First-principles data

At the Boltzmann equation in PET-MAD (on a structure that the potential relaxed and DFT didn't) level, LiBeP in P4/nmm (temperature: 300) shows a free path beyond which half of the heat is carried at 300 K by the Boltzmann equation in a learned potential of 12.6 nm.
According to Boltzmann equation in PET-MAD (on a structure that the potential relaxed and DFT didn't), Lu1 Na2 O4 Sc1 in No. 166 (temperature: 300) has a free path beyond which half of the heat is carried at 300 K by the Boltzmann equation in a learned potential of 17.8 nm.
At the Boltzmann equation in PET-OMAD (on a structure that the potential relaxed and DFT didn't) level, KMgP in P4/nmm (temperature: 300) shows a free path beyond which half of the heat is carried at 300 K by the Boltzmann equation in a learned potential of 14.4 nm.
At the Boltzmann equation in PET-MAD (on a structure that the potential relaxed and DFT didn't) level, Ga1 Sb1 Te1 Zn1 in No. 160 (temperature: 300, grain: 50) shows a free path beyond which half of the heat is carried at 300 K by the Boltzmann equation in a learned potential of 196.8 nm and a mean lattice thermal conductivity in grains of 50 nm at 300 K by the Boltzmann equation in a learned potential of 5.3 W/(m K).
At the Boltzmann equation in PET-OMAD (on a structure that the potential relaxed and DFT didn't) level, ScGaSeS2 in Pmn21 (temperature: 300) shows a free path beyond which half of the heat is carried at 300 K by the Boltzmann equation in a learned potential of 33.5 nm.
At the Boltzmann equation in PET-MAD (on a structure that the potential relaxed and DFT didn't) level, Cs1 Lu1 O2 in No. 194 (temperature: 300) shows a free path beyond which half of the heat is carried at 300 K by the Boltzmann equation in a learned potential of 23.3 nm.
According to Boltzmann equation in PET-MAD (on a structure that the potential relaxed and DFT didn't), Ge1 Hf2 O8 Zr1 in No. 121 (temperature: 300) has a free path beyond which half of the heat is carried at 300 K by the Boltzmann equation in a learned potential of 4.9 nm.
According to Boltzmann equation in PET-OMAD (on a structure that the potential relaxed and DFT didn't), RhF3 (rhodium(III) fluoride) in No. 167 (temperature: 300) has a free path beyond which half of the heat is carried at 300 K by the Boltzmann equation in a learned potential of 58.0 nm.
According to Boltzmann equation in PET-OMat (on a structure that the potential relaxed and DFT didn't), Ba2 O6 Pb1 Zr1 in No. 148 (temperature: 300) has a free path beyond which half of the heat is carried at 300 K by the Boltzmann equation in a learned potential of 2.0 nm.
According to Boltzmann equation in PET-OMat (on a structure that the potential relaxed and DFT didn't), BaSn(BO3)2 in R-3 (temperature: 300) has a free path beyond which half of the heat is carried at 300 K by the Boltzmann equation in a learned potential of 20.1 nm.
At the Boltzmann equation in PET-MAD (on a structure that the potential relaxed and DFT didn't) level, Ba2 O6 Rh1 Ta1 in No. 225 (temperature: 300) shows a free path beyond which half of the heat is carried at 300 K by the Boltzmann equation in a learned potential of 19.8 nm.
According to Boltzmann equation in PET-MAD (on a structure that the potential relaxed and DFT didn't), Cu1 La1 O2 in No. 194 (temperature: 300) has a free path beyond which half of the heat is carried at 300 K by the Boltzmann equation in a learned potential of 108.1 nm.
At the Boltzmann equation in PET-MAD (on a structure that the potential relaxed and DFT didn't) level, Hg1 S3 Sr2 in No. 12 (temperature: 300) shows a free path beyond which half of the heat is carried at 300 K by the Boltzmann equation in a learned potential of 27.7 nm.
At the Boltzmann equation in PET-MAD (on a structure that the potential relaxed and DFT didn't) level, Cs4 Hg1 P2 in No. 166 (temperature: 300) shows a free path beyond which half of the heat is carried at 300 K by the Boltzmann equation in a learned potential of 10.3 nm.
At the Boltzmann equation in PET-MAD (on a structure that the potential relaxed and DFT didn't) level, Th2O3Te in P4/nmm (temperature: 300) shows a free path beyond which half of the heat is carried at 300 K by the Boltzmann equation in a learned potential of 22.6 nm.
According to Boltzmann equation in PET-MAD (on a structure that the potential relaxed and DFT didn't), O3-NaRhO2 (temperature: 300) has a free path beyond which half of the heat is carried at 300 K by the Boltzmann equation in a learned potential of 68.2 nm.
At the Boltzmann equation in PET-MAD (on a structure that the potential relaxed and DFT didn't) level, K1 O8 P2 Sb1 in No. 148 (temperature: 300) shows a free path beyond which half of the heat is carried at 300 K by the Boltzmann equation in a learned potential of 10.7 nm.
According to Boltzmann equation in PET-MAD (on a structure that the potential relaxed and DFT didn't), HfO2 (hafnium(IV) oxide) in No. 60 (temperature: 300) has a free path beyond which half of the heat is carried at 300 K by the Boltzmann equation in a learned potential of 33.6 nm.
At the Boltzmann equation in PET-OMAD (on a structure that the potential relaxed and DFT didn't) level, chalcopyrite BeSiAs2 in No. 122 (temperature: 300) shows a free path beyond which half of the heat is carried at 300 K by the Boltzmann equation in a learned potential of 429.2 nm.
According to Boltzmann equation in PET-OMAD (on a structure that the potential relaxed and DFT didn't), GeSi3 in I-42d (temperature: 300) has a free path beyond which half of the heat is carried at 300 K by the Boltzmann equation in a learned potential of 903.4 nm.
According to Boltzmann equation in PET-MAD (on a structure that the potential relaxed and DFT didn't), Ge1 O6 Ti2 in No. 12 (temperature: 300) has a free path beyond which half of the heat is carried at 300 K by the Boltzmann equation in a learned potential of 30.2 nm.
According to Boltzmann equation in PET-MAD (on a structure that the potential relaxed and DFT didn't), As1 La1 O1 Zn1 in No. 166 (temperature: 300) has a free path beyond which half of the heat is carried at 300 K by the Boltzmann equation in a learned potential of 51.0 nm.
According to Boltzmann equation in PET-MAD (on a structure that the potential relaxed and DFT didn't), cristobalite-type boron orthophosphate (temperature: 300) has a free path beyond which half of the heat is carried at 300 K by the Boltzmann equation in a learned potential of 43.7 nm.
At the Boltzmann equation in PET-OMAD (on a structure that the potential relaxed and DFT didn't) level, F2 In1 Na3 O2 in No. 166 (temperature: 300) shows a free path beyond which half of the heat is carried at 300 K by the Boltzmann equation in a learned potential of 10.5 nm.